r2SCAN ΔSCF on r2SCAN+rVV10 geometries predicts that a C atom (in C5H7O2; bonded to O and 2 C; one of 2 alike) of reacted acetylacetone (enol) (split into C5H7O2 (on La) and H (on O)) on bare h-La$_{2}$O$_{3}$(0001) (surface coverage 0.83 nm⁻²) (remark: not checked against measurements; other products may be lower; a little less sure, as it converged slowly) has a core-level C 1s binding-energy shift (relative to C bonded to O and 2 C in gaseous Hacac, C-O 1.25 Å, C-C 1.43 to 1.50 Å) of -1.18 eV and a final-state (screening) part of the C 1s shift (relative to C bonded to O and 2 C in gaseous Hacac, C-O 1.25 Å, C-C 1.43 to 1.50 Å) of -1.42 eV. r2SCAN gives an H atom (of a hydroxyl; nearest O at 0.975 and 2.15 Å; its O has Ga at 1.89 Å (which has 4 O), In at 2.23 Å (6 O)) at interstitial H (charge +1; as a hydroxyl; nearest metals Ga at 2.5 Å, In at 2.7 Å, In at 3.0 Å, Zn at 3.0 Å and Ga at 3.1 Å) in amorphous InGaZnO_x (In/Ga/Zn molar ratio 1/2/1) (remark: such values missed their lab check, which had only other elements; a learned potential made the glass) a quadrupole coupling C_Q of ²H of 0.267 MHz and a field-gradient asymmetry η of 0.08. r2SCAN+rVV10 gives the reaction GaCH3(g) + H* → GaH(CH3)* (insertion in a surface bond) at a surface Si atom on hydrogen-passivated silicon (111) surface (1.15 nm² slab cell) a length of the new Ga-Si bond in the product of 2.40 Å and a length of the new Ga-H bond in the product of 1.56 Å. HSE06 ΔSCF on r2SCAN+rVV10 geometries predicts that a C atom (bonded to H, O and 2 C) of intact adsorbed InMe2(OiPr) on α-cristobalite SiO$_{2}$(101) surface with 4.9 single silanol groups per nm² (surface coverage 0.61 nm⁻²) (remark: not checked against measurements; at best metastable, as a reacted form is lower) has a core-level C 1s binding-energy shift (relative to C bonded to H, O and 2 C in gaseous InMe2(OiPr)) of 0.48 eV. r2SCAN+rVV10 gives F$_{2}$(ads) on clean Cu(100) (coverage 0.99 per nm², reacted: split into 2 × F (on Cu), 1 F-F bond opened) a nonlocal dispersion term of the adsorption energy of -0.13 eV. HISS gives the In–vacancy complex ($\mathrm{In_{Zn}}$–$\mathrm{V_{O}}$) in OZn (total magnetization (μB): 0 for q = +3, 1 for q = +2, metastable minimum for q = +3) (remark: one charge is never the lowest (negative U); the pair isn't bound at some charges) a mass-weighted displacement ΔQ between the charge states (+3/+2) of 8.14 amu^½ Å and a largest displacement of an atom between the charge states (+3/+2) of 0.69 Å. r2SCAN predicts that an O atom (bonded to 3 In and 1 Zn; 2.47 Å from the defect) at an O vacancy with one H 3.6 Å away (charge -1; as H on metal; the missing O was bonded to 3 In and 1 Ga; the metals nearest to the vacant site are Zn at 1.5 Å, Ga at 1.6 Å, In at 2.5 Å, Zn at 2.8 Å and Zn at 3.5 Å) in amorphous In-Ga-Zn oxide (In:Ga:Zn = 3:1:2) (remark: such values missed their lab check; a learned potential made the glass; it may ionize in a larger cell; metals trap two of the electrons, and in HSE06 such forms are almost never as stable as charge +1) has a quadrupole coupling C_Q of ¹⁷O of 2.02 MHz and a field-gradient asymmetry η of 0.54. r2SCAN gives O at an interstitial site ($\mathrm{O_{i}}$) in Si$_{2}$V in P6$_{2}$22 (1 bar O$_{2}$ atmosphere, in the absence of compound formation) (remark: not checked against measurements) a log10 of the solubility in O atoms per host atom (100 °C) of -7.6, a log10 of the solubility in O atoms per host atom (400 °C) of -6.2 and a log10 of the solubility in O atoms per host atom (800 °C) of -5.5. RPBE//rev-vdW-DF2 gives the reaction Al(acac)I* → AlI* + acac* on Al/Cu-terminated θ-CuAl2(101) (acac: acetylacetonate) an activation barrier from the adsorbed reactant of 0.83 eV. r2SCAN gives a Zn atom (bonded to 4 O; 3.18 Å from the defect) at interstitial H (charge -1; as H on metal; nearest metals Zn at 1.7 Å, In at 1.9 Å, Zn at 2.7 Å, Zn at 2.8 Å and Zn at 3.0 Å) in amorphous indium-zinc oxide (1:5 In:Zn) (remark: not checked against measurements; a learned potential made the glass; usually not the lowest form at this charge; includes a lasting rearrangement of the glass; without the cell's charged background, about 0.2 eV higher per unit of positive charge; with the core hole its sign may differ) an initial-state Zn 1s binding-energy shift (relative to its element's mean in the defect-free film) of 0.14 eV and an initial-state Zn 1s binding-energy shift (relative to the same atom without the defect) of 0.06 eV. rev-vdW-DF2//r2SCAN+rVV10 gives CF$_{2}$/hydroxylated MgO(111) with 13.1 bridging OH nm⁻² (coverage 1.09 per nm², reacted: split into CHOF (with OH from the surface, unbound) and F (on Mg), 1 C-F bond opened) (remark: not checked against measurements; other products may be lower) a reactive adsorption energy from the gas (negative if exothermic) of -2.41 eV. binary-encounter-Bethe (BEB) theory on G0W0 levels//ωB97X-D3(BJ) gives gaseous InMe2(CH2tBu) (name: dimethyl(neopentyl)indium) (remark: not checked against measurements) an electron energy at the peak of the ionization cross section of 72 eV. HSE06 predicts that the vacancy–H complex ($\mathrm{V_{Ge}}$–$\mathrm{H_{i}}$) in α-quartz GeO$_{2}$ (charge 0, spin 1/2, about C1 symmetry, nucleus: O with 2 Ge at 1.74 to 1.75 Å, 2.9 Å from the atom with the most spin) has a principal ¹⁷O hyperfine value (smallest in size) of -5.52 MHz, a principal ¹⁷O hyperfine value (middle in size) of -5.54 MHz, a principal ¹⁷O hyperfine value (largest in size) of -13.1 MHz and a core-polarization part of the isotropic ¹⁷O hyperfine coupling of 1.72 MHz. harmonic transition-state theory on RPBE//rev-vdW-DF2 predicts that the reaction NiCp(NO)* → Ni(cyclo[CCHCHCHCH])(NO)* + H* on Al/Ni-terminated NiAl(110) precovered with 6.4 CH3 per nm² (simulation cell of 0.94 nm² in the surface plane) (remark: the layer rearranges into a higher form than its reference, and a lower one may exist; may be too fast, as any rise to the separated fragments isn't counted) has a log10 of the reaction probability per collision from the gas (300 °C, if the layer doesn't block it) of -32.5. rev-vdW-DF2 gives O adlayer on the Al-terminated Ni$_{2}$Al$_{3}$(10$\bar{1}$1) surface (simulation cell of 1.21 nm² in the surface plane) (remark: the surface itself rearranges) a work function (6.6 per nm²) of 4.90 eV, a mean Bader charge per adsorbate (6.6 per nm²) of -1.73 e, a work function (12.4 per nm²) of 4.79 eV and a mean Bader charge per adsorbate (12.4 per nm²) of -1.71 e. PBEsol on r2SCAN geometries gives Li diffusion by exchange with a vacancy in AlRh in Pm$\bar{3}$m (replacing aluminum, with an aluminum-site vacancy as its partner) (remark: not checked against measurements; may not be converged with the cell's size) a solute-vacancy binding energy (positive if they attract) of -0.19 eV.